Calculated properties

Compound & Space group & Method & Calculated smallest direct band-gap energy E$_{g}$,dir [eV] \\
\hline
ordered K$_{0.5}$Na$_{0.5}$In$_{0.25}$Al$_{0.75}$BiSb$_{3}$ & Pm & HSE & 0.69 \\